Relaxed structures from a DFT study of the aqueous cleavage of the Si-N bond of Si(OSi(OH)3)(OH)2-NHSiH3 (a cluster model of nitride with silica on it) by two HF; 3 further explicit waters, its parts already together

They can include metastable forms and fragments. Learned potentials proposed many of the starting structures.

The reactants' complex (2 F, 17 H, 1 N, 9 O and 3 Si atoms, singlet), relaxed in B3LYP-D4 in a continuum of water:
32
pbc="F F F"
O -1.644 2.89 -0.916
Si -0.992 1.393 -0.886
O -0.227 1.181 -2.304
O -2.183 0.313 -0.653
O 0.105 1.268 0.324
Si 0.932 0.687 1.567
O 1.147 1.888 2.635
O 2.287 -0.086 1.221
N -0.211 -0.497 2.358
Si -1.642 0.17 3.295
F 2.5 -1.358 -0.915
F -1.24 -1.868 0.367
O -0.531 -1.272 -3.515
O 0.368 -2.467 -1.395
O 2.36 0.826 -2.389
H -2.258 3.141 -0.209
H 0.78 1.113 -2.32
H -1.916 -0.582 -0.304
H 1.783 1.804 3.362
H 2.392 -0.631 0.367
H 0.326 -1.128 2.972
H -2.605 -0.94 3.411
H -1.118 0.606 4.601
H -2.162 1.288 2.488
H -0.596 -1.135 1.586
H -0.297 -2.238 -0.634
H -0.543 -0.343 -3.182
H -1.455 -1.49 -3.713
H 1.279 -2.006 -1.186
H 0 -2.043 -2.245
H 2.485 0.004 -1.848
H 2.874 1.512 -1.936

The products' complex (2 F, 17 H, 1 N, 9 O and 3 Si atoms, singlet), relaxed in B3LYP-D4 in a continuum of water:
32
pbc="F F F"
O -2.762 -1.201 1.27
Si -1.823 -0.426 0.166
O -0.984 0.806 0.856
O -2.738 0.157 -1.027
O -0.777 -1.567 -0.337
Si 0.739 -2.043 -0.67
O 1.779 -1.536 0.461
O 1.213 -1.671 -2.162
N 0.839 2.282 -0.787
Si 2.454 2.44 0.039
F 0.957 0.722 -2.882
F 0.707 -3.654 -0.64
O 0.687 -0.386 2.626
O -1.158 -2.202 3.393
O -1.608 0.864 -3.297
H -3.526 -0.738 1.647
H -0.365 0.539 1.584
H -2.315 0.432 -1.897
H 1.443 -1.134 1.305
H 1.14 -0.706 -2.469
H 0.447 3.189 -1.07
H 2.221 3.195 1.284
H 2.914 1.064 0.288
H 3.322 3.168 -0.906
H 0.128 1.823 -0.173
H -0.882 -3.11 3.195
H 0.095 -1.062 3.051
H 1.216 0.015 3.331
H -1.805 -1.976 2.69
H -1.838 0.243 -4.004
H -0.619 0.796 -3.194
H 0.901 1.675 -1.668

An intermediate (2 F, 17 H, 1 N, 9 O and 3 Si atoms, singlet), relaxed in B3LYP-D4 in a continuum of water:
32
pbc="F F F"
O 1.03 3.051 0.051
Si 0.11 2.121 -0.916
O -1.44 1.986 -0.409
O 0.127 2.944 -2.332
O 0.742 0.641 -1.108
Si 0.805 -0.98 -0.826
O 1.307 -1.958 -2.074
O 0.074 -1.561 0.555
N -1.023 -1.186 -1.669
Si -1.161 -0.921 -3.446
F 2.343 -0.924 -0.117
F 1.312 2.552 2.646
O -1.803 0.131 1.56
O 1.489 -1.613 2.936
O 0.081 0.683 3.425
H 1.121 2.838 1.009
H -1.65 1.347 0.316
H -0.253 2.522 -3.116
H 2.256 -2.152 -2.075
H 0.658 -1.637 1.344
H -1.343 -2.136 -1.442
H -0.244 0.17 -3.827
H -0.834 -2.189 -4.122
H -2.56 -0.528 -3.731
H -1.674 -0.573 -1.164
H 1.326 -2.36 3.534
H -2.678 -0.226 1.773
H -0.694 0.542 2.82
H -1.268 -0.622 1.203
H 2.455 -1.53 2.888
H 0.629 -0.135 3.322
H 0.76 1.703 2.993

The reactants' complex (2 F, 17 H, 1 N, 9 O and 3 Si atoms, singlet), relaxed in B3LYP-D4 in a continuum of water:
32
pbc="F F F"
O -2.555 0.375 0.276
Si -1.661 -0.203 1.541
O -1.239 0.984 2.565
O -2.427 -1.321 2.42
O -0.345 -0.833 0.799
Si 0.465 -1.271 -0.521
O -0.469 -1.646 -1.795
O 1.705 -2.268 -0.203
N 1.303 0.225 -1.079
Si 2.529 0.168 -2.432
F -2.32 -3.706 1.45
F -0.647 -3.78 -0.106
O 2.392 1.509 1.114
O -0.867 2.056 -1.21
O 0.057 2.959 1.22
H -1.175 2.526 -2
H -0.795 1.775 2.166
H -2.434 -2.258 2.072
H -0.932 -2.497 -1.701
H 1.454 -3.178 0.032
H 1.774 0.664 -0.231
H 3.739 -0.452 -1.864
H 2.751 1.572 -2.827
H 1.942 -0.635 -3.519
H 2.433 0.933 1.893
H -1.463 -3.753 0.657
H -3.436 0.736 0.457
H 1.616 2.099 1.269
H -1.636 1.547 -0.872
H 0.552 0.924 -1.307
H -0.039 3.899 1.437
H -0.273 2.848 0.296
